near-interface N_O with added H in a-SiO2/a-InGaZnO4 (model 2) (1.5 Å into the amorphous InGaZnO4 from interface 1) was studied in HSE (remark: one site in one model; the passivant doesn't stay bonded at the defect; a nearby site is lower; a lower state of another sort isn't counted; includes a wider rearrangement of the stack; an unsure charge correction; its depth differs with its charge; this method missed its lab check), where its (+6/+5) charge transition level above the VBM of amorphous InGaZnO4 equals 1.49 eV and its (+6/0) charge transition level above the VBM of amorphous InGaZnO4 equals 1.60 eV.
Within r²SCAN, nitrogen on the oxygen site near the interface of a-Al2O3 on a-InGaZnO4 (2.6 Å into the amorphous Al2O3 from interface 2, at a site bonded to 2 Al) (remark: one site in one model; a metastable level in HSE06; the glass itself may hold the carrier; not converged with the cell's size; its depth differs with its charge; the same calculation in HSE06 missed its lab check) is found to have a (+2/+1) charge transition level above the VBM of amorphous InGaZnO4 of 0.44 eV.
Within TASK, V_Ga + H near the interface of an amorphous HfO2 film on amorphous InGaZnO4 (1.0 Å into the amorphous InGaZnO4 from interface 1) (remark: one site in one model; a metastable level in HSE06; the glass itself may hold the carrier; the defect moves or rebonds away from this site; includes a wider rearrangement of the stack; the same calculation in HSE06 missed its lab check) is found to have a (-1/-2) charge transition level above the VBM of amorphous InGaZnO4 of 0.08 eV.